## bare monoclinic HfO2(-111), surface Hf atom (bonded to 6 O, and to N of the adsorbate; 1.1 Å below the adsorbate-free surface's top heavy atom) beside intact adsorbed HNMe2, coverage 0.76 per nm²
PBEsol ΔSCF on r²SCAN+rVV10 geometries results
remark: its lab check passed, but had no case like this; its calibration, in a metal, may not carry over; less sure for a transition metal in a compound
BE(Hf 4f7/2) relative to E_vac of the surface prior to adsorption (single-line experimental calibration): 21.40 eV